Simulation summary

NbMnCo4 (F-43m, No. 216) by r2SCAN meta-GGA -> saturation magnetisation μ_0M_s 1.46 T, spin polarization at E_F -34 %